Compound  Space group  System  Functional  Result
CdHg2SeTe2(010) slab  Cmc21  t_film = 3.9 Å  HSE06  ionization energy 5.65 eV
thallium copper zirconium sulfide (Tl2Cu2ZrS4)  C2/m  -  PBEsol  lowest optical phonon at the zone centre (negative if imaginary) 32.80 cm⁻¹